Computed values

Q: What does r2SCAN-D4/SMD//B3LYP-D4 give for W-O bond breaking by H3PO4(aq) in WO3 modeled as a WO2(OH)-OWO2OH cluster (no further explicit waters, etchant at 1 mol/L, a path on which the metal first binds the new group) (remark: this method missed its lab check; rough, as its top isn't a saddle; the metal has fewer neighbors than in many solids, so may react far more easily than its film; the metal may hold too few waters; ωB97M-V's barriers on metals are below measured ones; forms with a further bridge, which can be much lower, were left out)?
A: The overall free-energy barrier ΔG‡ (25 °C, largest climb from the reactants or any earlier minimum) is 30.1 kJ/mol and the log10 of the reaction rate per bond in 1/s from the Eyring equation at 25 °C with 1 M etchant is 7.5.